Simulation summary

GGA-PBEsol gives cubic Hf2MoPd (space group No. 225) a lowest optical phonon frequency at Γ (imaginary shown as negative) of 148.9 1/cm.
MACE-MPA-0 (machine-learned potential) predicts that InBiO4 (space group Cmmm) has a lowest optical phonon frequency at Γ (imaginary shown as negative) of 89.21 1/cm.
GGA-PBEsol gives rhombohedral Zr3N (space group No. 167) a lowest optical phonon frequency at Γ (imaginary shown as negative) of 108.1 1/cm.
GGA-PBEsol predicts that rhombohedral RbSbTe2 (space group No. 160) has a lowest optical phonon frequency at Γ (imaginary shown as negative) of 56.51 1/cm.
GGA-PBEsol predicts that hexagonal MnFe3 (space group No. 194) (remark: doubtful) has a lowest optical phonon frequency at Γ (imaginary shown as negative) of 165.1 1/cm.
EAM (force field) gives orthorhombic PtNiCu3 (space group No. 44) a lowest optical phonon frequency at Γ (imaginary shown as negative) of 72.15 1/cm.
PET-MAD-S 1.6 (machine-learned potential) gives Ti2NbAl9 (space group Immm) a lowest optical phonon frequency at Γ (imaginary shown as negative) of 172.7 1/cm.
GGA-PBEsol predicts that rhombohedral Mn3Sn2 (space group No. 166) (remark: not the ground state) has a lowest optical phonon frequency at Γ (imaginary shown as negative) of 95.53 1/cm.
GGA-PBEsol predicts that trigonal V4Au2CN (space group No. 164) has a lowest optical phonon frequency at Γ (imaginary shown as negative) of 61.97 1/cm.
MACE-MPA-0 (machine-learned potential) gives rhombohedral AuSn2Bi (space group No. 160) a lowest optical phonon frequency at Γ (imaginary shown as negative) of 47.61 1/cm.
GGA-PBEsol gives monoclinic K2CaSn2S4 (space group No. 12) a lowest optical phonon frequency at Γ (imaginary shown as negative) of 47.88 1/cm.
GGA-PBEsol gives monoclinic RhNiCu2 (space group No. 12) a lowest optical phonon frequency at Γ (imaginary shown as negative) of 119.0 1/cm.